SevenNet-0 (machine-learned potential) run on Sc₆Ir₃RhSn₂ (#107) finished: G_VRH = 25.39 GPa, Young's modulus (Voigt–Reuss–Hill average) = 70.95 GPa, max. Γ phonon freq. (computed cell) = 213.1 cm-1, energy of mixing ΔE_mix (reference states: Sc₃Ir₂Sn and Sc₃Rh₂Sn, both in space group P4/mmm) = -5.411 meV per atom, Poisson's ratio νH in the Hill approximation = 0.397, longitudinal sound speed in the polycrystalline material = 4.149 km s⁻¹
r²SCANh run on SnPt2S4Se2 (P3m1) finished: calculated maximum gap around the Fermi energy = 1.358 eV, calculated electronic gap between occupied and empty levels = 1.358 eV
r²SCAN+D3(BJ) run on Ti₄W₄C₅ (#160), boron incorporated on the carbon sublattice (site 2 of 3), 1 of 10 replaced finished: ΔE_sub = 0.43 eV
DFT-PBEsol run on RuRh₃Al₄ (#47), neutral ruthenium-on-rhodium antisite defect (site 1 of 2), 32 atoms per supercell finished: near-Fermi-level density of states (DOS, window half-width ≈ 0.4 eV) = 0.254 states/eV per atom
PBEsol+DMFT run on CoNi₂Al₂ (#139), (001) slab, d_slab = 7.2 Å finished: maximum dynamically screened moment of a d shell in the paramagnetic state = 0.197 μB, highest instantaneous on-site magnetic moment of the d electrons = 1.320 μB, quasiparticle mass renormalization = 1.553
DFT-HSE06 run on Fe5Co2Pt2Ni (P4mm), (110) surface, 5.7 Å film finished: calculated band-gap energy = 0.00 eV
DFT-PBEsol run on Co3Al2Si (P4/mmm), (110) surface, 3.9 Å film (remark: doubtful) finished: near-EF spin polarization = -24.50 %
r²SCAN+rVV10 run on PtCoO₂ (#166), nickel incorporated on the cobalt sublattice, 14.3% Ni substitution finished: near-Fermi-level density of states (DOS, window half-width ≈ 0.4 eV) = 0.240 states/eV per atom, near-EF spin polarization = 33.80 %, total magnetic moment per cell = 1.757 μB, maximum local spin moment = 1.444 μB
DFT-r2SCAN run on Al5PSb4 (I-4) finished: calculated band-gap energy = 1.48 eV
r²SCAN+SOC run on Pt₄Ag₅ (#139), copper incorporated on the platinum sublattice, 1 of 12 replaced (remark: doubtful) finished: ΔE_sub = -0.16 eV
LAK run on Ca2ZnNAs (P4/mmm) finished: near-Fermi-level density of states (DOS, window half-width ≈ 0.4 eV) = 0.074 states/eV per atom
DFT-r2SCAN run on HfTi2Ge2 (P4/mbm) finished: unit-cell parameter a = 6.987 angstrom, c lattice constant = 3.459 angstrom
r²SCAN+rVV10 run on ordered In₁.₅Al₀.₅Se₃ (#8), tin incorporated on the indium sublattice (4-fold site), 1 of 12 replaced (remark: doubtful: it includes the strain energy of another functional's geometry) finished: ΔE_sub = 0.68 eV
DFT-PBEsol run on MnFeSi (#189), (10-10) slab, d_slab = 5.5 Å finished: net magnetic moment μ = 1.62 μB/atom
SevenNet-0 (machine-learned potential) run on MgGdAg (#189) (remark: not the ground state) finished: G_VRH = 11.75 GPa, Young's modulus (Voigt–Reuss–Hill average) = 32.82 GPa, C11 = 70.37 GPa, C12 = 40.06 GPa, C13 = 50.35 GPa, C33 = 54.84 GPa
r²SCAN+SOC run on hafnium digermanide (HfGe₂) (#153), scandium incorporated on the hafnium sublattice, 1 of 9 replaced finished: near-Fermi-level density of states (DOS, window half-width ≈ 0.4 eV) = 0.376 states/eV per atom
DFT (LDA) run on RbAgInCl₆ (#5), (100) slab, d_slab = 10.4 Å finished: near-Fermi-level density of states (DOS, window half-width ≈ 0.2 eV) = 0.479 states/eV per atom
WC run on Au₂Bi₃ (#194), neutral bismuth vacancy (6-fold site), 30-atom host supercell, Au-rich regime (remark: doubtful: it includes the strain energy of another functional's geometry) finished: ΔEf = 1.63 eV
DFT-HSE06 run on Ti₃Ga (#223), germanium incorporated on the gallium sublattice, 1 of 8 replaced finished: ΔE_sub = -0.43 eV
r²SCAN+SOC run on RuPtZnAl (#216), neutral zinc-on-ruthenium antisite defect, 32 atoms per supercell finished: near-Fermi-level density of states (DOS, window half-width ≈ 0.4 eV) = 0.239 states/eV per atom
DFT-HSE06 run on Cd2Zn3S2Te3 (R3m), (11-20) surface, 8.4 Å film finished: surface formation energy = 0.19 J/m^2
DFT-PBEsol run on Y₃Pt₂AuZn₃ (#189), (10-10) slab, d_slab = 18.9 Å finished: vacuum work function = 3.33 eV
MACE-MPA-0 (machine-learned potential) run on ordered Ta₂NbMo₀.₅W₀.₅Co₂ (#38) finished: E_f = -0.19 eV/atom
HISS run on Sc2CdSnO6 (R3), neutral Sn-on-Cd antisite, 40-atom cell finished: calculated electronic gap between occupied and empty levels = 2.911 eV